DFT results

With GGA-PBEsol, we obtain for a (110) surface slab of CaScAu4 (~10 Å thick, outermost Au replaced by Pd) a mean nearest-neighbour (NN) spacing of 2.723 angstrom, a vertical height h between the lowest and highest atoms of 8.273 angstrom and a nearest-neighbour distance from a substitution site to the rest of the slab of 2.647 angstrom.
Calculations on the (111) facet of Pd (8.9 Å thick layer) with r2SCAN meta-GGA yield a mean nearest-neighbour (NN) spacing of 2.760 angstrom, a film thickness (nucleus to nucleus) of 6.768 angstrom and a minimum atomic pair distance r_min of 2.753 angstrom.
Calculations on the (010) facet of TaNb2W2Mo in Amm2 (6.8 Å thick layer) with r2SCAN meta-GGA yield a mean nearest-neighbour (NN) spacing of 2.733 angstrom, a film thickness (nucleus to nucleus) of 4.665 angstrom and a minimum atomic pair distance r_min of 2.678 angstrom.
With r2SCAN meta-GGA, we obtain for the (001) facet of Fe4Co3 in I4/mmm (9.8 Å thick layer) a mean nearest-neighbour (NN) spacing of 2.438 angstrom, a film thickness (nucleus to nucleus) of 8.434 angstrom and a minimum atomic pair distance r_min of 2.423 angstrom.
With GGA-PBEsol, we obtain for a (100) film of Ta4Rh5 (about 8 Å thick ({110} on the underlying cubic axes), with Cu for the outermost Rh) a mean nearest-neighbour (NN) spacing of 2.624 angstrom, a vertical height h between the lowest and highest atoms of 6.596 angstrom and a nearest-neighbour distance from a substitution site to the rest of the slab of 2.604 angstrom.
With r2SCAN meta-GGA, we obtain for the (110) facet of antifluorite Li2S in Fm-3m (22.1 Å thick layer) (remark: doubtful) a mean nearest-neighbour (NN) spacing of 2.431 angstrom, a film thickness (nucleus to nucleus) of 19.92 angstrom and a minimum atomic pair distance r_min of 2.376 angstrom.
With HSE06+D3, we obtain for an atomically thin sheet of ScInS3 in P2_1/m (1L nanosheet) a mean nearest-neighbour (NN) spacing of 2.465 angstrom, a vertical height h between the lowest and highest atoms of 7.371 angstrom, a unit cell dimension a of 3.842 angstrom and a lattice constant b of 6.456 angstrom.
With r2SCAN meta-GGA, we obtain for the (11-20) surface of Ti4AuC2As in P-6m2 (6.2 Å film) a mean nearest-neighbour (NN) spacing of 2.171 angstrom, a film thickness (nucleus to nucleus) of 5.550 angstrom and a minimum atomic pair distance r_min of 1.970 angstrom.
Calculations on the (100) facet of Ag3AsS4 in I-42m (14.1 Å thick layer) with HSE06 hybrid DFT yield a mean nearest-neighbour (NN) spacing of 2.297 angstrom, a film thickness (nucleus to nucleus) of 14.37 angstrom and a minimum atomic pair distance r_min of 2.139 angstrom.
With r2SCAN meta-GGA, we obtain for the (101) facet of PtAl4Ge in P4/mmm (13.8 Å thick layer) a mean nearest-neighbour (NN) spacing of 2.512 angstrom, a film thickness (nucleus to nucleus) of 11.77 angstrom and a minimum atomic pair distance r_min of 2.420 angstrom.
With GGA-PBEsol, we obtain for a (010) surface slab of Sr2CuGe2 (thickness: approx. 9 Å, indexing: ordered cell, substitution: Na for outermost Sr) a mean nearest-neighbour (NN) spacing of 2.656 angstrom, a vertical height h between the lowest and highest atoms of 6.659 angstrom and a nearest-neighbour distance from a substitution site to the rest of the slab of 3.082 angstrom.
Calculations on the (100) facet of ZrRhPdAl in I-4m2 (8.3 Å thick layer) with r2SCAN meta-GGA yield a mean nearest-neighbour (NN) spacing of 2.646 angstrom, a film thickness (nucleus to nucleus) of 6.563 angstrom and a minimum atomic pair distance r_min of 2.592 angstrom.
Calculations on the (100) facet of RbAu2PSe4 in I222 (12.8 Å thick layer) with HSE06 hybrid DFT yield a mean nearest-neighbour (NN) spacing of 2.433 angstrom, a film thickness (nucleus to nucleus) of 12.75 angstrom and a minimum atomic pair distance r_min of 2.225 angstrom.
With r2SCAN meta-GGA, we obtain for the (110) surface of Mg4Rh5Zn in P4/mmm (4.3 Å film) a mean nearest-neighbour (NN) spacing of 2.589 angstrom, a film thickness (nucleus to nucleus) of 2.999 angstrom and a minimum atomic pair distance r_min of 2.548 angstrom.
Calculations on the (110) facet of Y3Te2Se in I4/mmm (8.9 Å thick layer) with r2SCAN meta-GGA yield a mean nearest-neighbour (NN) spacing of 2.861 angstrom, a film thickness (nucleus to nucleus) of 6.580 angstrom and a minimum atomic pair distance r_min of 2.699 angstrom.
With r2SCAN meta-GGA, we obtain for the (100) facet of Fe3PtNi3 in I4mm (6.4 Å thick layer) a mean nearest-neighbour (NN) spacing of 2.422 angstrom and a minimum atomic pair distance r_min of 2.329 angstrom.